Calculated properties

formula & symmetry & system & functional & remark & result \\
\hline
beta-Ga2O3 & C2/m & Cd on Ga's site, on the Ga site with 6 O neighbours at a mean 2.00 Å, net spin 2 μB at charge +1 and 1 μB at charge 0 & DFT-r2SCAN & - & generalised configuration coordinate offset ΔQ between the +1 and 0 charge states 1.24 amu^½ Å; largest atomic displacement between the +1 and 0 charge states 0.09 Å \\
antiferrodistortive strontium titanate & - & substitutional palladium impurity at the titanium site, total magnetic moment 0 μB for q = 0 and 1 μB for q = -1 & DFT-r2SCAN & depends on the cell's size; may include a distortion of the host itself & generalised configuration coordinate offset ΔQ between the 0 and -1 charge states 1.88 amu^½ Å; largest atomic displacement between the 0 and -1 charge states 0.17 Å \\
m-zirconia & - & substitutional gold impurity at the zirconium site, total magnetic moment 0 μB for q = -1 and 1 μB for q = -2 & DFT-r2SCAN & - & generalised configuration coordinate offset ΔQ between the -1 and -2 charge states 2.07 amu^½ Å; largest atomic displacement between the -1 and -2 charge states 0.16 Å \\
magnesium oxide (MgO) & Fm$\bar{3}$m, no. 225 & magnesium vacancy, total magnetic moment 2 μB for q = 0 and 1 μB for q = -1 & DD-r²SCAN & - & generalised configuration coordinate offset ΔQ between the 0 and -1 charge states 1.70 amu^½ Å; largest atomic displacement between the 0 and -1 charge states 0.16 Å \\
α-quartz silica & P3$_{2}$21, no. 154 & substitutional zirconium impurity at the silicon site paired with lithium in an interstitial position, total magnetic moment 0 μB for q = +1 and 1 μB for q = 0 & DFT-r2SCAN & - & generalised configuration coordinate offset ΔQ between the +1 and 0 charge states 3.22 amu^½ Å; largest atomic displacement between the +1 and 0 charge states 0.29 Å \\
wurtzite aluminum nitride & P6$_{3}$mc, no. 186 & substitutional antimony impurity at the nitrogen site, total magnetic moment 2 μB for q = +2 and 1 μB for q = +1 & DD-r²SCAN & the spin is unsure & generalised configuration coordinate offset ΔQ between the +2 and +1 charge states 1.33 amu^½ Å; largest atomic displacement between the +2 and +1 charge states 0.09 Å \\
hexagonal lanthanum oxide & - & substitutional fluorine impurity at the oxygen site, at the O site with 6 La neighbors (average distance 2.73 Å), spin moment 1 μB in the 0 charge state and 0 μB in the -1 charge state, with the -1 charge state in a metastable structure & HISS & - & generalised configuration coordinate offset ΔQ between the 0 and -1 charge states 2.36 amu^½ Å; largest atomic displacement between the 0 and -1 charge states 0.08 Å \\
zinc-blende gallium arsenide & F$\bar{4}$3m, no. 216 & gold in an interstitial position, N↑ − N↓ equivalent to 1 μB at q = 0 and 0 μB at q = -1, higher-lying local minimum at q = -1 & DD-r²SCAN & one charge is never the lowest (negative U) & generalised configuration coordinate offset ΔQ between the 0 and -1 charge states 5.46 amu^½ Å; largest atomic displacement between the 0 and -1 charge states 0.40 Å \\
α-alumina & R$\bar{3}$c, no. 167 & aluminum interstitial, total magnetic moment 0 μB for q = +3 and 1 μB for q = +2 & HISS & one charge is never the lowest (negative U) & generalised configuration coordinate offset ΔQ between the +3 and +2 charge states 2.87 amu^½ Å; largest atomic displacement between the +3 and +2 charge states 0.30 Å \\
hexagonal gallium nitride & - & substitutional germanium impurity at the gallium site paired with a nitrogen interstitial, total magnetic moment 1 μB for q = +1 and 0 μB for q = 0 & DFT-r2SCAN & - & generalised configuration coordinate offset ΔQ between the +1 and 0 charge states 2.23 amu^½ Å; largest atomic displacement between the +1 and 0 charge states 0.22 Å \\
quartz-type germanium dioxide & - & substitutional hafnium impurity at the germanium site, total magnetic moment 1 μB for q = +1 and 0 μB for q = 0 & DD-r²SCAN & - & generalised configuration coordinate offset ΔQ between the +1 and 0 charge states 3.35 amu^½ Å; largest atomic displacement between the +1 and 0 charge states 0.20 Å \\
cubic Y2O3 & Ia-3 & Sn on Y's site, on the Y site with 6 O neighbours at a mean 2.28 Å, net spin 1 μB at charge -2 and 0 μB at charge -3 & DFT-r2SCAN & one charge is never the lowest (negative U) & generalised configuration coordinate offset ΔQ between the -2 and -3 charge states 2.27 amu^½ Å; largest atomic displacement between the -2 and -3 charge states 0.18 Å \\
a Ga vacancy near the interface of SiO2 on the polar faces of GaN & - & 0.6 Å into the GaN from interface 1, the Ga face, (0001), of GaN against SiO2, at a site bonded to 3 N + 1 O & DFT-HSE06 & one site in one model; includes a wider rearrangement of the stack; this method missed its lab check; includes rebonding & mass-weighted structural difference between the equilibrium geometries in charge states +1 and -2 29.4 amu^½ Å \\
zinc-blende gallium phosphide & F$\bar{4}$3m, no. 216 & phosphorus-on-gallium antisite, total magnetic moment 1 μB for q = +1 and 0 μB for q = 0 & HISS & - & generalised configuration coordinate offset ΔQ between the +1 and 0 charge states 6.64 amu^½ Å; largest atomic displacement between the +1 and 0 charge states 1.07 Å \\
IGZO (InGaZnO$_{4}$) & P2/m, no. 10 & substitutional nitrogen impurity at the oxygen site paired with a zinc vacancy, cations ordered, O site, first shell of 2 Ga + 2 Zn with mean distance 1.99 Å, m$_{tot}$ = 1 μB at q = +2 and 2 μB at q = +1, metastable (not lowest-energy) state at q = +2 & DD-r²SCAN & the same atoms are lower as another defect & generalised configuration coordinate offset ΔQ between the +2 and +1 charge states 5.55 amu^½ Å; largest atomic displacement between the +2 and +1 charge states 0.48 Å \\
interstitial hydrogen near the Si(001)/SiO$_{2}$ interface (model 2) & - & distance to interface 1 = 3.9 Å, in a-SiO$_{2}$, CN(H) = 1 at q = +1, CN(H) = 1 at q = -1 & DFT-HSE06 & one site in one model; its rebonding leaves an atom further out short of a bond; the defect moves or rebonds away from this site; this method missed its lab check & mass-weighted structural difference between the equilibrium geometries in charge states 0 and -1 3.1 amu^½ Å \\